Computed values

Formula	Symmetry	Theory	V/N [Å3/atom]
tetragonal CoRhSi4	P4/mmm	MS-B86bl	13.7
tetragonal Mg2PtAg	P4/mmm	SCAN+rVV10	15.9
γ-InSe	R3m	r2SCAN+D3(BJ)	29.6
orthorhombic Sc2ZrPt3	Immm	PET-OMat-S (machine-learned potential)	19.1
tetragonal VMnIn	I4mm	PBEsol	14.4
Hf2O	Pnnm	HSE06	15.3
ZrOSe	P4/nmm	r2SCAN	15.0
trigonal Ga4In2As5Sb	P3m1	r2SCAN	25.7